Calculated properties

Crystal, Case, Theory, Remark, Result
"wurtzite Ga0.625Sc0.375N, 180° domain wall, (11-20) wall plane", "the armchair inversion boundary, one random arrangement of 240 sites", PBEsol on r2SCAN+rVV10 geometries, not checked against measurements, "wall energy 220 mJ/m²; mean barrier for the wall to move one step, held flat 144 mJ/m²"
Mg-Ti co-doped wurtzite AlN with 16.7% Mg and 16.7% Ti on the cation sites, "stress-free, one quasi-random Al32Mg8Ti8N48 cell", r2SCAN+rVV10, -, static permittivity perpendicular to c (at fixed strain) 9.32; static permittivity along c (at fixed strain) 11.67
gas-phase dissociative ionization e⁻ + IrCp(CO)(PF3) → IrCp(CO)⁺ + PF3 + 2 e⁻, -, ωB97M-V//ωB97X-D3(BJ), not checked against measurements, thermochemical threshold energy at 0 K 9.79 eV
amorphous InGaZnO4, "O atom (neighbours Ga at 1.84 Å (which has 4 O), In at 2.10 Å (6 O), In at 2.20 Å (5 O)), defect-free, quenched sample 5, 1 eV broadening, energy scale calibrated to ZnO's measured peak", r2SCAN with half a core hole, such values missed their lab check; a learned potential made the glass, onset of the O K-edge absorption (where the cross-section reaches 0.25 Mb) 531.84 eV; centroid of the O K-edge absorption (over 528 to 548 eV) 538.69 eV; peak energy of the O K-edge absorption (1st of 4 peaks) 534.1 eV; peak energy of the O K-edge absorption (2nd of 4 peaks) 535.7 eV; peak energy of the O K-edge absorption (3rd of 4 peaks) 537.3 eV; peak energy of the O K-edge absorption (4th of 4 peaks) 544.2 eV